CuNdO₈W₂(1̄11) (#2), O termination above O and O, from the bulk band edges by HSE06 (remark: 4f levels left out) → electron affinity (EA) 3.6 eV
Zn3BeTe4 (I-42m), Te on Zn's site, site 2a at 0 0 0 by r²SCAN+rVV10 with HSE06 band edges → (2-/-) CTL above the VBM 1.58 eV, (2-/-) CTL below the CBM 1.21 eV
tetragonal chalcocite (copper(I) sulfide), Cl_S, Δμ at the growth limit of lowest defect ΔH_f by r²SCAN with HSE06 band edges → formation energy (E_F = E_g/2) 1.14 eV
H₃NO₆Sr₂ (#189) by r²SCAN with HSE06 band edges (remark: only lower bounds) → p-type pinning level above the valence band edge 2.43 eV
MnNa₂O₈S₂(111) (#15), Na termination above O, from the bulk band edges by r²SCAN+U → ionization potential 5.5 eV
Ba₅SnTe₆ (#12), F_Te, 8j site at (0.24, 0.34, 0.74) by r²SCAN+rVV10 with HSE06 band edges → (0/+) CTL above the VBM 1.95 eV, (0/+) CTL below the CBM 0.35 eV, (-/0) CTL above the VBM 2.13 eV, (-/0) CTL below the CBM 0.16 eV
α-quartz silica, Ge_Si-S_O by HSE06 → pair binding energy (Fermi energy at mid-gap, positive if bound) 0.66 eV, pair binding energy (neutral defects, positive if bound) 0.66 eV
Bi₃O₇Sb (#2), Sn_Bi, 2i site at (0.26, 0.54, 0.37) by r²SCAN with HSE06 band edges → FWHM at room temperature of the luminescence from electron capture by a centre of charge 0 0.63 eV
stannite Cu₂GeHgS₄ (#121), V_Ge by r²SCAN with HSE06 band edges (remark: further charges may be stable) → (0/2+) CTL above the VBM 0.32 eV, (0/2+) CTL below the CBM 0.77 eV, (2-/0) CTL above the VBM 0.65 eV, (2-/0) CTL below the CBM 0.43 eV
Th3P4-type La₃Te₄(110), a half-occupied layer of Te termination above La by r²SCAN+rVV10 → WF 3.6 eV
cinnabar-type mercury telluride, In_Hg by DD-RSH-CAM → (0/+) CTL above the VBM 0.94 eV, (0/+) CTL below the CBM 0.00 eV
Ca₂V₂O₇ (calcium pyrovanadate) (#2), (001) facet, O termination above O and O by r²SCAN → E_surf 0.6 J m-2